* zinc-blende GaAs (F-43m), Zn on Ga's site, charge -1, no free-carrier scattering, 1e20 defects/cm³: r²SCAN + T-matrix and Boltzmann transport (remark: this method missed its lab check on dopants that give free carriers; the defect's scattering is probably a little low; the change in the bonds probably reaches beyond the atoms calculated) lattice thermal conductivity at 200 K 60.0 W/(m K), lattice thermal conductivity at 400 K 28.2 W/(m K), lattice thermal conductivity at 600 K 18.0 W/(m K)
* Yb-doped wurtzite AlN with Yb on 25% of cation sites, stress-free, one quasi-random Al36Yb12N48 cell: r2SCAN longitudinal sound speed along c at open circuit 7.39 km/s
* hydroxylated α-Al2O3(0001), with 15.3 bridging OH per nm², band of the bend of OH bonded to two Al (one mode per cell) at the reacting site before the step O-HfCl3* + H2O → O-HfCl2(OH)* + HCl (earlier: HfCl4 binds at O-H and loses Cl as HCl), 1.4 nm² cell: r²SCAN+rVV10 (remark: such values missed their lab check in r2SCAN+rVV10) harmonic wavenumber 938 cm-1
* clean NiAl(110) surface, surface Al atom (bonded to 6 Ni and 2 Al, and to N of the adsorbate; 0.4 Å above the adsorbate-free surface's top heavy atom; one of 2 alike) beside intact adsorbed Ti(NMe2)4, coverage 1.08 per nm²: PBEsol ΔSCF on r²SCAN+rVV10 geometries (remark: its lab check passed, but had no case like this; its calibration, in a metal, may not carry over) core-level Al 2p3/2 binding energy (from the Fermi level, calibrated to one measured line) 72.64 eV
* Al₃Ru₂ (#139), nitrogen displaced off-center from the aluminum lattice site, the 2a Al site: RPBE (remark: it's magnetic in only some functionals) local magnetic moment of the N defect atom along the cell's 0.00 μB
* bare TiN(100), C atom (bonded to 3 H and C) of intact adsorbed MeCHO, coverage 0.86 per nm²: r²SCAN ΔSCF on r²SCAN+rVV10 geometries (remark: not checked against measurements) initial-state part of the C 1s shift (relative to C bonded to 3 H and C in gaseous MeCHO, after adding the adsorbate-free surface's work function) -1.39 eV
* the gas-phase protolysis ScCl3 + N2H4 → Sc(NH2NH)Cl2 + HCl: ωB97M-V//ωB97X-D3(BJ) Eckart tunneling factor at the highest transition state (100 °C) 1, Eckart tunneling factor at the highest transition state (200 °C) 1, Eckart tunneling factor at the highest transition state (300 °C) 1, Eckart tunneling factor at the highest transition state (400 °C) 1
* decomposition of adsorbed CHNH₂ to adsorbed CNH₂ and adsorbed H on the nitrogen-terminated (101̄1) face of ε-TaN: r²SCAN+rVV10//rev-vdW-DF2 (remark: not checked against measurements) reaction energy (each species adsorbed separately) -0.35 eV
* Mo(110)-(2×1) with 0.5 ML of O in threefold hollow sites, surface Mo atom (bonded to 2 O and 10 Mo, and to O and C of the adsorbate; 1.0 Å below the adsorbate-free surface's top heavy atom) beside intact adsorbed Mo(CO)6, coverage 0.89 per nm²: r²SCAN on r²SCAN+rVV10 geometries (remark: at best metastable, as a reacted form is lower) Bader charge of Mo (ground state) 0.84 e, Bader charge of Mo (with the core hole, counting its charge) 0.38 e
* La₂O₃ (#164), A-type structure, in shear on (0001) along [-12-10], other stresses relaxed: r2SCAN (remark: the structure may change to another form before the highest stress; the indices depend on the axes' setting, which may be turned 180° about c from the usual one) volume change (at 24.5% shear strain) 7.5 %, volume change (at 28% shear strain) 8.4 %, volume change (at 31.5% shear strain) 9.2 %, volume change (at 35% shear strain) 9.7 %, volume change (at 38.5% shear strain) 10.1 %, volume change (at 42% shear strain) 10.4 %
* gas-phase dissociation [(InBr3)2]⁺ (rearranged) → InBr3⁺ + InBr3: ωB97M-V//ωB97X-D3(BJ) (remark: not checked against measurements) dissociation energy at 0 K 1.63 eV
* a-SiO₂ with a surface OH coverage of 4.1 per nm², (cyclopentadienyl)trimethoxohafnium adsorbed on a full inhibitor layer of acetic acid (bound by AcOH + OH* → C2H3O2* + H2O; 3.4 per nm²), less one molecule per cell,, 1.45 nm² cell: ωB97M-V//r²SCAN+rVV10 (remark: not checked against measurements; one patch of a glass that a learned potential made; the slab has a lower form) molecular adsorption energy (negative if bound) -1.29 eV
* amorphous In-Ga-Zn-O (In:Ga:Zn = 1:1:2), O atom (bonded to 2 In, 1 Ga and 1 Zn; 3.14 Å from the defect) at an O vacancy holding one H (charge +1; as H on metal; the missing O was bonded to 1 In, 1 Ga and 2 Zn; nearest metals Zn at 1.6 Å, In at 2.0 Å, Ga at 2.5 Å, Zn at 3.1 Å and Zn at 3.3 Å): LAK on r²SCAN geometries (remark: such values missed their lab check; a learned potential made the glass; includes a lasting rearrangement of the glass) quadrupole coupling C_Q of ¹⁷O -3.50 MHz
* a single Pt adatom on Ir(111): PBEsol (remark: the same calculation in r2SCAN+rVV10 missed its lab check on barriers) hopping diffusion barrier in the easiest direction 0.270 eV
* amorphous oxide of In and Zn in the atomic ratio 1:1, O atom (neighbours In at 2.08 Å (which has 5 O), In at 2.11 Å (5 O), In at 2.28 Å (6 O), In at 2.49 Å (6 O)), defect-free, quenched sample 1: r²SCAN ΔSCF (remark: not checked against measurements; a learned potential made the glass) core-level O 1s binding-energy shift (relative to its element's mean in the defect-free film) 0.05 eV
* monoclinic HfO2 (P21/c), interstitial Pd: HSE06 (remark: a lower state may be missing; a charge may not be stable; this method missed its lab check on levels) zero phonon line (hole capture at charge +1) 2.94 eV, relaxation energy (hole capture at charge +1) 1.45 eV, mean phonon energy (hole capture at charge +1) 57 meV, lower bound on the Huang Rhys factor (hole capture at charge +1) 25.5, classical barrier to nonradiative capture (hole capture at charge +1) 0.38 eV, emission peak if radiative (hole capture at charge +1) 1.49 eV
* InAl7N8 (Cm), Fe on Al's site, an ordered alloy, on the 2a site with 4 N neighbours at a mean 1.91 Å: HSE06 (remark: less sure for a partly filled d or f shell; the host's gap may be too narrow; this method missed its lab check) transition level above valence band (+1/0) 0.31 eV, transition level below conduction band (+1/0) 4.24 eV, transition level above valence band (0/-1) 2.97 eV, transition level below conduction band (0/-1) 1.58 eV
* gaseous InH3(SMe2)⁺, doublet, in loosely held pieces, cation of: (dimethyl sulfide)trihydridoindium: ωB97X-D3(BJ) (remark: DFT may falsely share the charge between the ion's pieces) zero-point energy 2.551 eV
* the reaction W(N(CH3)2)* → W* + N(CH3)2* on Si-terminated tetragonal WSi2(112): r²SCAN+rVV10//rev-vdW-DF2 (remark: this method puts whole depositions too far uphill) reaction energy (each species adsorbed separately) 0.69 eV
* interstitial H in a stack of amorphous HfO2 and amorphous SiO2 between TiN(001) electrodes with 1.7 more O per nm², 3.2 Å inside the electrode from interface 1 (with the amorphous HfO2), 8.6×10¹³ per cm²: r2SCAN (remark: one site in one model; only its sign was checked against measurements) shift of the electron barrier (positive if the effective work function rises) -0.02 eV
* Be-doped wurtzite Zn₀.₆₇Mg₀.₃₃O with Be on 8.33% of cation sites, stress-free, one quasi-random Zn28Mg16Be4O48 cell, uniform polarization reversal through the layered hexagonal structure: PBEsol (remark: not checked against measurements) switching barrier 82.0 meV per formula unit, energy of the reversed state relative to the start, with the dopants left in place -1.2 meV per formula unit, spontaneous polarization (half the charge switched along c) 84.5 μC/cm²
* amorphous In2O3, O atom (bonded to 3 In; to 4 In without the defect; 2.72 Å from the defect) at interstitial H (charge -1; as a hydroxyl; nearest metals In at 2.6 Å, In at 2.7 Å, In at 2.7 Å, In at 2.8 Å and In at 2.9 Å): HSE06 on r²SCAN geometries (remark: such values missed their lab check; a learned potential made the glass; it may ionize in a larger cell; metals trap two of the electrons, and in HSE06 such forms are almost never as stable as charge +1) quadrupole coupling C_Q of ¹⁷O 3.99 MHz
* wurtzite GaN alloyed with Zn and Ti at 12.5% and 12.5% of the cation sites, respectively, stress-free, one quasi-random Ga36Zn6Ti6N48 cell: LDA (remark: not checked against measurements) longitudinal sound speed along c at open circuit 7.61 km/s
* AsSb₃Zr₅ (#193), r2SCAN structure: r²SCAN + Boltzmann transport with a constant relaxation time (remark: this method missed its lab check on Hall coefficients for a constant mean free path; a component's sign depends on the scattering that is assumed) ordinary weak-field Hall coefficient at 295 K (negative if electron-like) (field along a) -6.85 ×10⁻¹⁰ m³/C, ordinary weak-field Hall coefficient at 295 K (negative if electron-like) (field along c) -1.40 ×10⁻¹⁰ m³/C, ordinary weak-field Hall coefficient at 295 K (negative if electron-like) (averaged over directions) -5.03 ×10⁻¹⁰ m³/C
* reaction Ru(cymene)(tmm)(g) + 28 O3(g) → Ru(s) + 14 CO2(g) + 10 H2(g) + 28 O2(g), cymene: p-cymene, tmm: trimethylenemethane: RPBE//rev-vdW-DF2 (remark: this method missed its lab check, putting depositions too far uphill) electronic reaction energy -95.67 eV, reaction free energy with each gas at 1 bar (200 °C) -111.83 eV, reaction free energy with each gas at 1 bar (300 °C) -114.92 eV, reaction free energy with each gas at 1 bar (400 °C) -117.99 eV
* a-Ga₂O₃, O atom (bonded to 3 Ga; 3.15 Å from the defect) at an O vacancy (charge 0; the missing O was bonded to 3 Ga; nearest metals Ga at 1.1 Å, Ga at 1.7 Å, Ga at 2.6 Å, Ga at 3.1 Å and Ga at 3.5 Å): HSE06 on r²SCAN geometries (remark: such values missed their lab check; a learned potential made the glass) quadrupole coupling C_Q of ¹⁷O 6.32 MHz
* β-Si₃N₄(0001) slab carrying 6.0 OH and 6.0 NH surface groups per nm², reaction O-H* + Ru(dmpd)2 → O-Ru(dmpd)* + Hdmpd (Ru(dmpd)2 = bis(2,4-dimethylpentadienyl)ruthenium), 1.50 nm² cell, gas at 10 Pa: transition-state theory on ωB97M-V//r²SCAN+rVV10 (remark: not checked against measurements; the slab has a lower form) Arrhenius activation energy of desorption of the gaseous product (250 °C) 1.18 eV, log10 of the rate constant of desorption of the gaseous product in s⁻¹ (250 °C) 9.0
* gaseous TiF2(NH2), name: amidodifluorotitanium: ωB97M-V//ωB97X-D3(BJ) change in the cation's energy on relaxing from the neutral's geometry -0.32 eV
* amorphous oxide of Ga and Zn in the atomic ratio 1:5, O atom (neighbours Ga at 1.87 Å (which has 4 O), Zn at 1.95 Å (4 O), Zn at 1.97 Å (3 O); 2.95 Å from the defect) at an O vacancy (charge +1; the missing O was bonded to 1 Ga and 2 Zn; nearest metals Zn at 1.5 Å, Zn at 1.8 Å, Ga at 2.9 Å, Zn at 3.0 Å and Zn at 3.5 Å): r2SCAN (remark: not checked against measurements; a learned potential made the glass; it may ionize in a larger cell; this form is never the stable one in HSE06) isotropic ¹⁷O hyperfine coupling -155 MHz, principal ¹⁷O hyperfine value (smallest in size) -145 MHz, principal ¹⁷O hyperfine value (middle in size) -146 MHz, principal ¹⁷O hyperfine value (largest in size) -174 MHz
* Sc-doped wurtzite AlN with Sc on 50% of cation sites, (0001) film at +2% biaxial strain, one quasi-random Al24Sc24N48 cell, single domain: r2SCAN (remark: not checked against measurements) piezoelectric constant d33,f of a clamped film (along its normal) 41.43 pm/V
* C₂H₂* → 2 CH* on Al/Ir-terminated IrAl(110): harmonic transition-state theory on optB88-vdW//rev-vdW-DF2 (remark: the same calculation in rev-vdW-DF2 missed its lab check on barriers) log10 of the forward rate constant in s⁻¹ (200 °C) -7.3, log10 of the forward rate constant in s⁻¹ (300 °C) -3.7, log10 of the forward rate constant in s⁻¹ (400 °C) -1.2, log10 of the backward rate constant in s⁻¹ (300 °C, per site at unit coverages) 5.5, log10 of the reaction probability per collision from the gas (300 °C) 0.0
* beryllium–niobium neutral-atom pair in isolation, lowest electronic state found, relative to the separate atoms: scalar-relativistic Hartree-Fock (remark: not checked against measurements) interaction energy (0.8 Å apart) 88.45 eV, interaction energy (0.9 Å apart) 55.91 eV, interaction energy (1 Å apart) 35.61 eV, interaction energy (1.1 Å apart) 23.22 eV, interaction energy (1.2 Å apart) 15.78 eV, interaction energy (1.3 Å apart) 11.31 eV